{"formula": "gaseous GaMe2(iPr-amd)", "case": "name: (N,N'-diisopropylacetamidinato)dimethylgallium", "xc": "ωB97M-V//ωB97X-D3(BJ)", "remark": "the ion is at best metastable", "root-mean-square radius of the extra electron's orbital in the relaxed anion [Å]": 2.0}